| compound | symmetry | theory | net spin moment [Bohr magnetons per atom] |
|---|---|---|---|
| BaPt4 | R-3m | revTPSS | 0.00 |